DFT results

formula & space group & case & observed & functional & remark & result \\
\hline
Mg₂CoZn₂Hg intermetallic & C2/m, #12 & - & - & r2SCAN+rVV10 & - & atomic volume 16 Å^3/atom \\
strontium calcium ruthenium oxide (Sr₂CaRuO₆) & I4/m, #87 & - & - & PBEsol+SOC & - & density of states N(E) averaged over approximately EF ± 0.2 eV 0.416 states/eV per atom; maximum site-projected spin moment 1.226 μB; maximum on-site orbital magnetic moment (absolute value) 0.045 μB \\
Zn₂SeTe & R3m, #160 & +3% biaxial strain in the (0001) plane, other dimensions held & unstrained ZnSe0.5Te0.5 (alloy, F-43m): band gap = 2.12 eV & HSE06 & - & calculated minimum direct band gap 1.436 eV \\
ZnCd₃Se₃Te & P3m1, #156 & - & - & HSE06 & - & calculated minimum direct band gap 1.441 eV \\
In2ZrF6 & C2/m & +2% uniaxial strain along [100] & - & r2SCAN & - & longest In bond length in the first coordination shell 2.582 Å; average transverse strain -0.414 % \\
lithium oxide (LiO₈) & C2, #5 & -2.4% biaxial strain in the (001) plane, other dimensions held & - & MS2 & - & density of states N(E) averaged over approximately EF ± 0.2 eV 0.248 states/eV per atom \\
lutetium sulfide (Lu₂S₃) & R3̄, #148 & - & - & r2SCAN & - & minimum optical phonon frequency ω_min at the Γ point (imaginary modes negative) 71.58 cm^-1; direction-averaged optical dielectric constant 5.493; orientationally averaged refractive index in the long-wavelength limit 2.344; optical birefringence (extraordinary minus ordinary) -0.123 \\
cesium silver thallium chloride (CsAg₂TlCl₄) & P2/m, #10 & - & - & r2SCAN & - & ρ 5.158 g/cc; average nearest-neighbor distance 2.918 Å; lattice parameter along the a axis 7.434 Å; b-axis lattice constant 4.206 Å; lattice parameter c 7.566 Å; conventional unit-cell parameter β 109.0 degrees \\
HgBe4Se4Te & Imm2 & - & - & HSE06 & without LO-TO splitting & top zone-centre optical mode 569 cm^-1 \\
ZrTaGa₄Al₆ intermetallic & I4̄2m, #121 & - & - & vdW-DF-cx & - & density of states N(E) averaged over approximately EF ± 0.4 eV 0.404 states/eV per atom \\
magnesium vanadium oxide (MgV₂O₆) & C2/m, #12 & -1.6% biaxial strain in the (010) plane & - & PET-OMat-S (machine-learned potential) & - & minimum optical phonon frequency ω_min at the Γ point (imaginary modes negative) 100.3 cm^-1 \\
MgSc2SnO6 & R3 & - & - & PBEsol & doubtful & harmonic mean of the directional hole effective masses 5.474 m_0 \\